DFT results

With r²SCAN, we obtain for CoCdO2 (P-4m2, tetragonal) (remark: not the ground state; doubtful: it includes the strain energy of another functional's geometry) a heat of formation of -1.11 eV per atom.

With PBE, we obtain for Li2NaF3 (I4/mmm, tetragonal) a heat of formation of -2.82 eV per atom.

Calculations on Mn3AlB6O15 (R3) with PBE+U yield a heat of formation of -2.64 eV per atom.

Calculations on NbTaP2 (Imm2, orthorhombic) with PBEsol yield a heat of formation of -1.07 eV per atom.

Calculations on AgK2Sb (Cmcm, orthorhombic) with PET-OMAD-S (machine-learned potential) yield a heat of formation of -0.38 eV per atom.

Calculations on lanthanum niobate (P2/c, monoclinic) with PBE yield a heat of formation of -3.19 eV per atom.

Calculations on CrScBC (Pmmn, orthorhombic) with PBE yield a heat of formation of -0.39 eV per atom.

Calculations on Sn2CSi (P-4m2, tetragonal) with r²SCAN yield a heat of formation of 0.65 eV per atom.

Calculations on cubic lead zirconate (Pm-3m, cubic) (starting from the Pm-3m structure) with r²SCAN yield a heat of formation of -2.73 eV per atom.

Calculations on tungsten mononitride (P6_3mc, hexagonal) with PBE yield a heat of formation of -0.07 eV per atom. As measured, WN (phase not stated) has a formation enthalpy of -24 kJ/mol.

Calculations on ScYLa2O6 (P3m1, trigonal) with MACE-MPA-0 (machine-learned potential) yield a heat of formation of -3.52 eV per atom.

With r²SCAN, we obtain for Sc3B5N8 (P3m1) (remark: doubtful: it includes the strain energy of another functional's geometry) a heat of formation of -0.47 eV per atom.